[r2SCAN+rVV10] hydrogen-terminated Si(001) 2×1 surface, band of the bend of GeH bonded to Ge and two Si (4 modes per cell) at the reacting site after the step H* + H* → H2(g) (with one atom from each of two neighbouring top atoms that aren't dimerised (GeH-H and GeH-H); each site atom also has an outer H), in-plane cell area of 2.4 nm² (remark: not checked against measurements; this method's intensities are noisy on Si and Ge, and weak ones by twofold or more; the product may have lower forms): I_IR per cell (E ⊥ surface) = 0.3 km/mol
[GGA-PBEsol] SiO2(101) (α-cristobalite, 4.9 single silanols/nm²), band of the antisymmetric Si-H stretch of SiH2 bonded to I and O (one mode per cell) at the reacting site after the step O-H* + SiH2I2 → O-SiH2I* + HI, in-plane cell area of 1.6 nm² (remark: not checked against measurements; the product may have lower forms; rough, from few k-points): infrared band strength per cell, summed over the two in-plane axes = 66 km/mol
[GGA-PBEsol] β-Si3N4(0001) with NH2 and NH coverages of 6.0 and 6.0 nm⁻², band of the twist of NH2 bonded to two Si (mixed with the Mo-N stretch of N bonded to Mo and Si; Si-N stretch of N bonded to Mo and Si; the lower in wavenumber of 2 such; one mode per cell) at the reacting site after the step N-H* + MoF6 → N-MoF5* + HF, in-plane cell area of 1.5 nm² (remark: not checked against measurements; the product may have lower forms): I_IR per cell (E ⊥ surface) = 210 km/mol